Simulation summary

crystal & system & theory & remark & harmonic wavenumber [cm-1] \\
\hline
amorphous SiO$_{2}$ surface with 4.1 OH groups per nm² & gain peak (mostly the O-H stretch of weakly hydrogen-bonded OH bonded to Si) in the infrared difference spectrum (after less before, reacting groups only, field normal to the surface, 20 cm-1 line width) of the step O-H* + O-Si(nPr)Cl2* → (O)2Si(nPr)Cl* + HCl (earlier: Si(nPr)Cl3 binds at O-H and loses Cl as HCl), cell area 1.5 nm² & r2SCAN+rVV10 & such values missed their lab check in r2SCAN+rVV10; one small patch, and a learned potential made the glass; the product may have lower forms & 3782 \\